We ran LAK on r2SCAN geometries on an In atom (with a share of the trapped electrons; neighbours O at 2.15, 2.17, 2.35 and 2.47 Å; nearest metal Zn at 2.82 Å; 6.72 Å from the defect) at interstitial H (charge -1; as a hydroxyl; nearest metals Zn at 2.5 Å, In at 2.5 Å, Zn at 2.5 Å, In at 2.9 Å and Zn at 3.1 Å) in amorphous In-Zn-O with In:Zn = 2:1 (remark: such values missed their lab check, which had only other elements; a learned potential made the glass; it may ionize in a larger cell; metals trap two of the electrons, and in HSE06 such forms are almost never as stable as charge +1) and found that its ¹¹⁵In quadrupole coupling C_Q (eQV_zz/h) is -318 MHz and its electric-field-gradient (EFG) asymmetry η is 0.56.
When an In atom (bonded to 6 O; 3.08 Å from the defect) at interstitial H (charge +1; as a hydroxyl; nearest metals Zn at 2.4 Å, In at 2.6 Å, In at 2.7 Å, In at 3.0 Å and In at 3.1 Å) in amorphous In-Zn-O with In:Zn = 5:1 is calculated with LAK on r2SCAN geometries (remark: such values missed their lab check, which had only other elements; a learned potential made the glass), the ¹¹⁵In quadrupole coupling C_Q (eQV_zz/h) is -299 MHz.
When an In atom (bonded to 6 O; 2.76 Å from the defect) at interstitial H (charge -1; as a hydroxyl; nearest metals Ga at 2.4 Å, In at 2.8 Å, Zn at 2.9 Å, Zn at 3.0 Å and Ga at 3.6 Å) in amorphous phase of In-Ga-Zn-O with 3:2:1 cation stoichiometry is calculated with HSE06 on r2SCAN geometries (remark: such values missed their lab check, which had only other elements; a learned potential made the glass; it may ionize in a larger cell; metals trap two of the electrons, and in HSE06 such forms are almost never as stable as charge +1; includes a lasting rearrangement of the glass), the ¹¹⁵In quadrupole coupling C_Q (eQV_zz/h) is -243 MHz.
We ran LAK on r2SCAN geometries on an In atom (bonded to 6 O; 3.23 Å from the defect) at interstitial H (charge -1; as a hydroxyl; nearest metals Ga at 2.6 Å, In at 2.7 Å, In at 2.7 Å, In at 2.8 Å and Ga at 3.0 Å) in amorphous In-Ga-O with In:Ga = 2:1 (remark: such values missed their lab check, which had only other elements; a learned potential made the glass; it may ionize in a larger cell; metals trap two of the electrons, and in HSE06 such forms are almost never as stable as charge +1) and found that its ¹¹⁵In quadrupole coupling C_Q (eQV_zz/h) is 196 MHz.